First-principles data

* OH-terminated α-cristobalite SiO$_{2}$(101) with 4.9 single Si-OH groups per nm², band of the bend of OH bonded to Si (mixed with the Si-O stretch of OH bonded to Si; 3 modes per cell) at the reacting site after the step O-HfCl3* + O → O-HfOCl2* + Cl (earlier: HfCl4 binds at O-H and loses Cl as HCl), 1.6 nm² cell: DFT-PBEsol (remark: such values missed their lab check in r2SCAN+rVV10; the product may have lower forms) harmonic vibrational frequency (intensity-weighted average) 908 1/cm
* adsorbate-free ($\bar{1}$11) face of monoclinic-phase HfO$_{2}$, band of the Hf-O stretch of O bonded to Hf and Mo (mixed with the Mo-O stretch of O bonded to three Hf and Mo; Hf-O stretch of O bonded to two Hf and Mo; one mode per cell) at the reacting site after the step MoO2Cl2 → MoO2Cl* + Cl*, 1.3 nm² cell: r2SCAN+rVV10 (remark: such values missed their lab check in r2SCAN+rVV10; the product may have lower forms) band position (harmonic approximation) 488 1/cm